Calculated properties

At the HSE06 level, Al2Ag2Co (I4mm) shows a near-Fermi-level density of states (DOS, window half-width ≈ 0.4 eV) of 0.227 states/eV per atom, a spin polarization near the Fermi level of -21.41 % and a maximum site-projected spin moment of 1.690 Bohr magnetons.
According to HSE06, the (100) surface of ZrInAl2 (I-4m2) (4.0 Å film) has a calculated energy gap of 0.00 eV.
At the r2SCAN level, the (10-10) surface plane of Co3Hf2Ge (P63/mmc) (12.9 Å thick film) shows a WF of 4.11 eV.
According to HISS, the (010) surface plane of Pd5V (Cmmm) (17.1 Å thick film) has a near-Fermi-level density of states (DOS, window half-width ≈ 0.2 eV) of 0.395 states/eV per atom, a spin polarization near the Fermi level of 37.24 % and a maximum site-projected spin moment of 2.051 Bohr magnetons.
According to rev-vdW-DF2, a neutral strontium vacancy in Hf2SrN3 (Immm) (30-site supercell, all Δμ = 0 relative to the elemental phases) (remark: doubtful: it includes the strain energy of another functional's geometry) has a defect formation energy of 1.83 eV.
According to LDA, SnGaZnSb3 (Imm2) (remark: doubtful: it includes the strain energy of another functional's geometry) has a formation enthalpy of 0.04 eV per atom.
At the r2SCAN level, a neutral fluorine interstitial defect in B2PSb (R3m) (cell size N_atoms = 32) shows a greatest distance moved by any host atom of 0.874 Å.
According to HSE06, a silver-for-copper substitution in CuNaKAs (P21/m) (1 out of 8) (remark: doubtful: it includes the strain energy of another functional's geometry) has a substitution energy of 0.07 eV.